Calculated properties

* coincidence interface of Al(111) with Ti(0001), 13:12 surface unit cells, twist angle 16.1°, in-plane strain in Ti of 0.2% and 0.2%: DFT (r2SCAN) (remark: an idealized interface; a lower structure may exist; the misfit has moved into the conductor) r$_{min}$(Al–Ti) across the interface 2.80 Å